Calculated properties

non-crystalline In–Ga–Zn oxide with [In]:[Ga]:[Zn] = 1:4:1, 48 Ga atoms, pristine, quenched model 6
functional: DFT (r2SCAN)
remark: such values missed their lab check; a learned potential made the glass
site-averaged absolute value of C_Q for ⁷¹Ga (all Ga sites): 16.1 MHz
mean absolute ⁷¹Ga C_Q of the 36 GaO4 sites: 16.4 MHz
mean absolute ⁷¹Ga C_Q of the 11 GaO5 sites: 15.1 MHz

non-crystalline In–Ga–Zn oxide with [In]:[Ga]:[Zn] = 10:1:1, 6 Ga atoms, pristine, quenched model 6
functional: HSE06 on r2SCAN geometries
remark: such values missed their lab check; a learned potential made the glass
site-averaged absolute value of C_Q for ⁷¹Ga (all Ga sites): 17.2 MHz
mean absolute ⁷¹Ga C_Q of the 4 GaO4 sites: 14.8 MHz